Simulation summary

ScCu2Zn10 (P-1), neutral Zn vacancy (14-fold site), 26-atom cell / HSE06 / mean density of states in a window of roughly ±0.4 eV centred on EF 0.299 states/eV per atom
AuCoS2(010) (P2/c), film 9.9 angstroms in thickness / r²SCAN / mean NN distance 2.224 Å / film thickness measured between the outermost atomic centers 8.337 Å / min. internuclear distance 2.118 Å
HfTiZnGa (I-4m2), v_Hf×, 32 atoms/cell / MS1 / mean density of states in a window of roughly ±0.4 eV centred on EF 0.738 states/eV per atom
AuInTe2(100) (P21), film 20.5 angstroms in thickness / HSE06 / electron affinity 4.58 eV
Fe3Pt2, (001) film, about 9 Å thick ({100} on the underlying cubic axes) / MVS / magnetic moment per atom 2.04 μB per atom
MgFe2O4 (P2/m), Mn substituting for Fe, 1 in 8 / WC / net μ_spin per cell 1 Bohr magnetons / largest on-site spin moment 3.476 Bohr magnetons
Ag2GeSeTe2 (Cmc21) / HSE06 / E_form -0.18 eV atom⁻¹
Y4AsSe3 (I4/mmm), Bi_Y (next to 2 As and 4 Se), 1-in-16 replacement / TM (remark: doubtful: it includes the strain energy of another functional's geometry) / ΔE_sub 4.23 eV
Mg4Ga2N(110) (I41/amd), film 6.0 angstroms in thickness / HSE06 / work function 3.42 eV
ZrTiGe2O8 (P2), Pd_Ge (site 1 of 2), 1-in-4 replacement / r²SCAN+D3(BJ)-ATM / ΔE_sub 4.45 eV
ramsdellite TiO2(100), film 18.8 angstroms in thickness / HSE06 / IP 9.06 eV; vs experiment: TiO2 (phase not stated): ionisation energy 7.3 eV
AsSe2 (C2/m) / r²SCAN+D3(BJ) (remark: doubtful) / CBM effective mass 0.31 m_0
Cd2Zn2Se3Te (R3m) / HSE06 / calculated maximum bandgap in the neighbourhood of the Fermi energy 1.361 eV / calculated gap between the highest occupied and lowest unoccupied levels 1.361 eV
paramontroseite VO2 (Pnma), Mg_V, 1-in-8 replacement / r²SCAN / ΔE_sub -0.06 eV
SrCu2O3 (Cmmm), Cl_O (6-fold site), 1-in-18 replacement / GGA-PBEsol / ΔE_sub 1.95 eV
zinc-blende CdSe, Gd_Cd, 1-in-16 replacement / r²SCAN (remark: doubtful: the cell isn't fully relaxed) / calculated maximum bandgap in the neighbourhood of the Fermi energy 1.171 eV / calculated gap between the highest occupied and lowest unoccupied levels 0.000 eV; vs experiment: undoped CdSe (sphalerite, F-43m): band gap 1.7 eV (300 K, direct)
Nb2Co3Cu (R-3m), v_Co×, 24 atoms/cell / r²SCAN+rVV10 / spin polarisation near the Fermi level 1.86 % / largest on-site spin moment 1.661 Bohr magnetons
Fe5Zn(010) (Cmmm), film 11.8 angstroms in thickness / r²SCAN / calculated electronic band gap 0.00 eV
SrSnZnSb2 (Cmc21) / GGA-PBEsol / E_form -0.41 eV atom⁻¹
HfTi5N5 (C2/m), Zr_Hf, 1-in-4 replacement / vdW-DF-C09 (remark: doubtful: it includes the strain energy of another functional's geometry) / ΔE_sub 0.16 eV
ilmenite NiTiO3 (R-3), P substituting for Ti, 1 in 8 / r²SCAN (remark: not the ground state) / ΔE_sub 5.40 eV
AgIn4(100) (I4/m), film 6.9 angstroms in thickness / HISS / work function 4.27 eV
PbSnSSe (Cm) / vdW-DF2 (remark: doubtful: the gap is so narrow that the bands may be inverted) / directional harmonic mean hole mass ⟨1/mh*⟩⁻¹ 0.141 m_0
Zr5S8 (R-3m) / HISS / mean density of states in a window of roughly ±0.4 eV centred on EF 0.256 states/eV per atom